First-principles data

Crystal, Space group, Case, Method, Remark, Result
hafnium diffusion in the Rh lattice, -, -, DFT-PBEsol, the same calculation in r2SCAN missed its lab check, Hf_Rh–V_Rh pair migration barrier 1.96 eV
Re, P6_3/mmc, "freestanding 0.67 nm (0001) film, 3-monolayer film, J ∥ [11-20], 300 K", RPBE on rescaled r2SCAN geometries, not checked against measurements, ballistic conductance per unit width at E − E_F = -0.2 eV 13.7 G₀/nm; ballistic conductance per unit width at E − E_F = -0.1 eV 14.8 G₀/nm; ballistic conductance per unit width at E − E_F = +0.1 eV 14.1 G₀/nm; ballistic conductance per unit width at E − E_F = +0.2 eV 12.7 G₀/nm
sapphire (Al2O3), -, "interstitial Cu atom next to Zn on the Al site, charge +1, spin 1/2, about C1 symmetry, nucleus: Cu with 6 O at 1.95 to 2.09 Å, 1 Zn at 2.18 Å and 1 Al at 2.28 Å, part of the defect and with the most spin", DD-PBE0 on HSE06 geometries, -, ∫(ρ↑ − ρ↓) dV over the atom's Voronoi cell 0.742 electrons
zircon (ZrSiO4), -, "vacancy on the Si sublattice next to a vacancy on the O sublattice, charge -1, spin 1/2, about C1 symmetry, nucleus: Zr with 8 O at 1.92 to 2.38 Å, 4.51 Å from the atom with the most spin", DD-PBE0 on HSE06 geometries, this charge is never the stable one, ∫(ρ↑ − ρ↓) dV over the atom's Voronoi cell 0.002 electrons
diamond cubic Si, Fd-3m, "substitutional Te impurity next to a substitutional Au impurity, charge 0, spin 1/2, about Cs symmetry, nucleus: Te with 3 Si at 2.56 to 2.57 Å and 1 Au at 2.75 Å, part of the defect, 2.75 Å from the atom with the most spin", r2SCAN on HSE06 geometries, the isotropic part lacks core polarization; in a test radical the isotropic part was over 25% off the all-electron value, isotropic ¹²⁵Te hyperfine coupling a 35.8 MHz; anisotropic ¹²⁵Te hyperfine constant b (A∥ = a + 2b) 2.43 MHz
Cu, Fm-3m, "solute Zn on the (100) surface, unreconstructed, with the step along [011], on the vicinal (9 -1 1) surface with terraces 11.4 Å wide, one Zn per 7.6 Å of step, with Zn attached to the step as an adatom", DFT-PBEsol, converged only to about 0.04 eV, work function minus that of the bare surface -0.10 eV
zinc-blende Si0.5Ge0.5, F-43m, "interstitial B atom, ordered alloy, total magnetic moment 0 μB for q = +1 and 1 μB for q = 0, metastable configuration for q = 0", DFT (r2SCAN), one charge is never the lowest (negative U); from an extrapolated curve; such values missed their lab check, "relaxation energy in charge state 0, from the equilibrium geometry of charge state +1 0.10 eV; Huang–Rhys factor S for relaxation in charge state 0 from the geometry of charge state +1 6.4"
O interstitial in amorphous In-Ga-O (In:Ga = 1:5), -, "site where the defect resides as a peroxide in charge state 0, first O coordinated by Ga (1.87, 2.12 Å), second O by Ga (1.89 Å)", HISS, "a learned potential made the glass; not checked against measurements, and a related check on crystals missed; a single hole may be bound too weakly; one site in one model; includes a lasting rearrangement of the glass", charge-state transition level (-/0) under the CBM 1.65 eV; charge-state transition level (2-/-) under the CBM 2.36 eV; acceptor ionization energy (-/0) 2.62 eV; charge-state transition level (2-/-) referenced to the VBM 1.91 eV
Pt(CH3)2(CO)2 adsorbed on Si-terminated PtSi(011) (axes b < a < c) precovered with 5.7 I per nm², -, A = 1.58 nm², r2SCAN+rVV10//rev-vdW-DF2, the same calculation in rev-vdW-DF2 missed its lab check on clean surfaces; the surface itself rearranges, "surface binding energy of the adsorbate, E_b (negative if bound) -0.53 eV"
OH⁻-induced Ge–O bond breaking in the oxidized-SiGe model compound Ge(OH)3-OSiH3 in water, -, "associative attack at 1 molar etchant, with 4 more water molecules included explicitly", PBE0-D3(BJ)/SMD//B3LYP-D4, this method missed its lab check, "ΔG(separated reactants → reactant complex) at 25 °C -12.0 kJ mol⁻¹; Gibbs energy of activation Δ‡G for TS1 measured from the isolated reactants (formation of the Ge-O bond, 25 °C) 17.7 kJ mol⁻¹; Gibbs free energy of the first intermediate (adduct) relative to the separated reactants at 25 °C 12.5 kJ mol⁻¹; free energy of intermediate 2 (an adduct) with respect to the isolated reactants at 25 °C -20.5 kJ mol⁻¹; ΔG(TS3, Ge–O cleavage) vs. separated reactants at 25 °C 3.3 kJ mol⁻¹; ΔG of the product complex vs. separated reactants (25 °C) -26.9 kJ mol⁻¹"
CH3CH(CH2)OH adsorbed on Pt(111), -, -, RPBE//rev-vdW-DF2, the same calculation in rev-vdW-DF2 missed its lab check, "formation energy relative to CH4(g), H2O(g) and H2(g) 3.21 eV"
amorphous oxide of In and Zn in the atomic ratio 1:2, -, "O atom (of a hydroxyl; neighbours Zn at 1.96 Å (which has 5 O), Zn at 2.02 Å (4 O), Zn at 2.03 Å (4 O); H at 0.968 Å; 0.97 Å from the defect) at interstitial H (charge +1; as a hydroxyl; nearest metals Zn at 2.5 Å, Zn at 2.6 Å, Zn at 2.6 Å, Zn at 2.7 Å and Zn at 2.9 Å)", LAK ΔSCF on r2SCAN geometries, "a learned potential made the glass; without the cell's charged background, about 0.2 eV higher per unit of positive charge", O 1s core-level shift (CLS) from the mean O binding energy in the pristine film 2.06 eV